Calculated properties

* rutile germanium dioxide, F at the O position next to a Ge vacancy defect: PBE0 (remark: F_O–v_Ge can rearrange into a lower defect; v_Ge(-4) may not be converged; v_Ge can rearrange into a lower defect) binding energy (positive if they attract) (F_O(+1) + v_Ge(-4) → F_O–v_Ge(-3)) 2.70 eV
* α-Al2O3 (R-3c), Ga on Al's site next to Mg on Al's site: HSE (remark: some electrons of Ga_Al–Mg_Al(-3) may be the host's own; some electrons of Ga_Al(-2) may be the host's own) binding energy (positive if they attract) (Ga_Al(-2) + Mg_Al(-1) → Ga_Al–Mg_Al(-3)) -0.73 eV
* alpha-quartz silica (P3221), F in an interstitial position next to F in an interstitial position: HSE (remark: F_i can rearrange into a lower defect) binding energy (positive if they attract) (F_i(-1) + F_i(-1) → F_i–F_i(-2)) -0.39 eV
* m-hafnium oxide, Al at the Hf position next to Ba at the Hf position: PBE0 (remark: the host may rearrange around Al_Hf–Ba_Hf(0); the host may rearrange around Ba_Hf(0)) binding energy (positive if they attract) (Al_Hf(0) + Ba_Hf(0) → Al_Hf–Ba_Hf(0)) 2.06 eV
* m-zirconia, N at the O position next to Ti at the Zr position: r²SCAN binding energy (positive if they attract) (N_O(+4) + Ti_Zr(0) → N_O–Ti_Zr(+4)) 0.71 eV, binding energy (positive if they attract) (N_O(+2) + Ti_Zr(0) → N_O–Ti_Zr(+2)) 0.69 eV, binding energy (positive if they attract) (N_O(-1) + Ti_Zr(0) → N_O–Ti_Zr(-1)) 0.13 eV, binding energy (positive if they attract) (N_O(-1) + Ti_Zr(-1) → N_O–Ti_Zr(-2)) -0.25 eV
* monoclinic ordered Hf0.5Zr0.5O2 (Pc), Al at the Hf position next to Ga at the Hf position, modeled as an ordered alloy: r²SCAN binding energy (positive if they attract) (Al_Hf(-1) + Ga_Hf(-1) → Al_Hf–Ga_Hf(-2)) 0.15 eV
* ZnTe (zinc telluride), N at the Te position next to N at the Te position: HSE binding energy (positive if they attract) (Fermi level at mid-gap) -0.66 eV, binding energy (positive if they attract) (Fermi level at the conduction band's bottom) -0.66 eV
* AlAs (aluminum arsenide), Be at the Al position next to Te at the As position: r²SCAN binding energy (positive if they attract) (Be_Al(-1) + Te_As(+1) → Be_Al–Te_As(0)) 0.64 eV
* cubic CaF2 (calcium fluoride) (Fm-3m), Y at the Ca position next to a F interstitial: HSE (remark: the host may rearrange around Y_Ca–F_i(-2); the host may rearrange around Y_Ca(-1)) binding energy (positive if they attract) (Fermi level at the conduction band's bottom) -0.16 eV
* C-type yttrium oxide, Ge at the Y position next to Si at the Y position: HSE binding energy (positive if they attract) (Ge_Y(+1) + Si_Y(+2) → Ge_Y–Si_Y(+3)) 0.41 eV, binding energy (positive if they attract) (Ge_Y(+1) + Si_Y(+1) → Ge_Y–Si_Y(+2)) 0.54 eV, binding energy (positive if they attract) (Ge_Y(-1) + Si_Y(+1) → Ge_Y–Si_Y(0)) 1.23 eV, binding energy (positive if they attract) (Ge_Y(-1) + Si_Y(-1) → Ge_Y–Si_Y(-2)) 0.69 eV
* wurtzite ZnO (P63mc), Cu on Zn's site next to Na on Zn's site: HSE (remark: a level of Na_Zn may be missing) binding energy (positive if they attract) (Fermi level at the valence band's top) 0.64 eV, binding energy (positive if they attract) (Fermi level at mid-gap) 0.14 eV, binding energy (positive if they attract) (Fermi level at the conduction band's bottom) 0.14 eV, binding energy (positive if they attract) (between neutral defects) 0.84 eV
* GaN (gallium nitride), P at the N position next to a N interstitial: HSE binding energy (positive if they attract) (P_N(0) + N_i(+1) → P_N–N_i(+1)) 0.09 eV, binding energy (positive if they attract) (P_N(0) + N_i(0) → P_N–N_i(0)) 0.28 eV, binding energy (positive if they attract) (P_N(0) + N_i(-1) → P_N–N_i(-1)) 0.04 eV
* hexagonal La2O3 (P-3m1), Al on La's site next to N on O's site: r²SCAN (remark: N_O(+4) may not be converged) binding energy (positive if they attract) (Al_La(0) + N_O(+4) → Al_La–N_O(+4)) 1.39 eV
* Si (silicon), substitutional Sn impurity next to Cr in an interstitial position: r²SCAN binding energy (positive if they attract) (Sn_Si(0) + Cr_i(+1) → Sn_Si–Cr_i(+1)) 0.04 eV
* 4H-SiC (P63mc), Ga on Si's site next to Ti on Si's site: HSE binding energy (positive if they attract) (Ga_Si(0) + Ti_Si(0) → Ga_Si–Ti_Si(0)) 0.03 eV, binding energy (positive if they attract) (Ga_Si(-1) + Ti_Si(0) → Ga_Si–Ti_Si(-1)) 0.07 eV
* beta-Ga2O3 (C2/m), Cl on O's site next to In on Ga's site: r²SCAN binding energy (positive if they attract) (Cl_O(+1) + In_Ga(0) → Cl_O–In_Ga(+1)) -0.14 eV
* bixbyite indium oxide, Zn at the In position next to an O vacancy defect: r²SCAN binding energy (positive if they attract) (Zn_In(-1) + v_O(+2) → Zn_In–v_O(+1)) 1.37 eV
* InP (indium phosphide), P on the In site next to S at the P position: HSE binding energy (positive if they attract) (Fermi level at the valence band's top) -1.06 eV, binding energy (positive if they attract) (Fermi level at mid-gap) 0.30 eV, binding energy (positive if they attract) (Fermi level at the conduction band's bottom) 1.02 eV, binding energy (positive if they attract) (between neutral defects) 1.02 eV
* InGaZnO4 (P2/m), Sn on In's site next to interstitial F, an ordered alloy: HSE (remark: Sn_In–F_i(+1) is lower with its parts further apart; the host may rearrange around Sn_In–F_i(+1); Sn_In–F_i can rearrange into a lower defect; F_i can rearrange into a lower defect) binding energy (positive if they attract) (Sn_In(+1) + F_i(0) → Sn_In–F_i(+1)) -0.23 eV
* 2H-tungsten diselenide, tungsten divacancy: r²SCAN (remark: the host may rearrange around v_W–v_W(-1)) binding energy (positive if they attract) (v_W(-1) + v_W(0) → v_W–v_W(-1)) 2.22 eV
* AlN (aluminum nitride), B at the Al position next to Si at the Al position: HSE binding energy (positive if they attract) (Fermi level at the valence band's top) -0.38 eV, binding energy (positive if they attract) (Fermi level at mid-gap) 0.00 eV, binding energy (positive if they attract) (Fermi level at the conduction band's bottom) 0.97 eV, binding energy (positive if they attract) (between neutral defects) 0.64 eV
* beta-silicon nitride, C at the Si position next to O at the N position: PBE0 binding energy (positive if they attract) (C_Si(0) + O_N(+1) → C_Si–O_N(+1)) 1.78 eV
* 2H-molybdenum disulfide, Cl at the S position next to Ta at the Mo position: HSE binding energy (positive if they attract) (Cl_S(+1) + Ta_Mo(-1) → Cl_S–Ta_Mo(0)) 0.68 eV, binding energy (positive if they attract) (Cl_S(0) + Ta_Mo(-1) → Cl_S–Ta_Mo(-1)) 0.20 eV
* rhombohedral perovskite lanthanum aluminate, N at the O position next to a La vacancy defect: HSE (remark: the host may rearrange around N_O–v_La(0)) binding energy (positive if they attract) (between neutral defects) 4.13 eV
* zircon-type hafnium silicate, Al at the Si position next to P at the Si position: HSE binding energy (positive if they attract) (Fermi level at the valence band's top) -0.13 eV, binding energy (positive if they attract) (Fermi level at mid-gap) 0.29 eV, binding energy (positive if they attract) (between neutral defects) 6.32 eV